Calculated properties

amorphous Zn2SiO4 network, reaction Si-O + NH3 → Si-NH2 + H-O of one molecule with one Si-O bond, one bond selected for low product energy, r = 1.65 Å, CN(attacked Si) = 4 O, CN(leaving O) = 1 Si + 2 Zn, angles to the bond at the leaving atom 119° and 123° by transition-state theory on r2SCAN+rVV10 (remark: not checked against measurements; a learned potential made the glass; other bonds change too; the search is unsure in glasses with a metal; rough, as the saddle's unstable mode wasn't resolved; no tunnelling or back reaction) => lg r at 400 °C (reaction frequency r per bond in s⁻¹, gas uptake equilibrated at 1 bar) -8.6, lg r at 900 °C (reaction frequency r per bond in s⁻¹, gas uptake equilibrated at 1 bar) -3.0
amorphous GeSe network, reaction Ge-Ge + CH3OH → Ge-OCH3 + H-Ge of one molecule with one Ge-Ge bond, scission of a representative 2.72 Å Ge–Ge bond, attacked end attached to 2 Se and 1 Ge, leaving end to 2 Se and 2 Ge at 114°, 115° and 127° relative to the scissile bond by transition-state theory on r2SCAN+rVV10 (remark: not checked against measurements; a learned potential made the glass; includes a lasting rearrangement of the glass; no tunnelling or back reaction) => lg r at 400 °C (reaction frequency r per bond in s⁻¹, gas uptake equilibrated at 1 bar) -10.5, lg r at 900 °C (reaction frequency r per bond in s⁻¹, gas uptake equilibrated at 1 bar) -4.5
a-Si:H (10% H, H12Si108 cell), reaction Si-H + H2S → Si-SH + H2 of one molecule with one Si-H bond, typical bond of 1.49 Å, target Si with 2 H and 2 Si neighbours, departing H with 1 Si neighbours by transition-state theory on r2SCAN+rVV10 (remark: not checked against measurements; a learned potential made the glass; some cells of the glass have a lower form; no tunnelling or back reaction) => lg r at 400 °C (reaction frequency r per bond in s⁻¹, gas uptake equilibrated at 1 bar) -7.0, lg r at 900 °C (reaction frequency r per bond in s⁻¹, gas uptake equilibrated at 1 bar) -1.6
amorphous InGaZnO4 network, reaction Zn-O + NH3 → Zn-NH2 + H-O of one molecule with one Zn-O bond, single representative site, bond length 1.97 Å, nearest neighbors 5 O for the attacked Zn and 1 Zn and 3 In for the leaving O, whose other bonds lie at 92°, 115° and 139° to the breaking bond by transition-state theory on r2SCAN+rVV10 (remark: not checked against measurements; a learned potential made the glass; other bonds change too; the search is unsure in glasses with a metal; the attacked bond doesn't fully break; no tunnelling or back reaction) => lg r at 400 °C (reaction frequency r per bond in s⁻¹, gas uptake equilibrated at 1 bar) -9.1, lg r at 900 °C (reaction frequency r per bond in s⁻¹, gas uptake equilibrated at 1 bar) -3.1
amorphous La2Si2O7 network, reaction Si-O + CH3OH → Si-OCH3 + H-O of one molecule with one Si-O bond, for one 1.62 Å Si–O bond chosen for a low-energy transition state, attacked Si bonded to 4 O, leaving O bonded to 1 Si and 2 La at 85° and 125° to that bond by transition-state theory on r2SCAN+rVV10 (remark: not checked against measurements; a learned potential made the glass; other bonds change too; the search is unsure in glasses with a metal; rough, as the saddle's unstable mode wasn't resolved; no tunnelling or back reaction) => lg r at 400 °C (reaction frequency r per bond in s⁻¹, gas uptake equilibrated at 1 bar) 3.0, lg r at 900 °C (reaction frequency r per bond in s⁻¹, gas uptake equilibrated at 1 bar) 3.2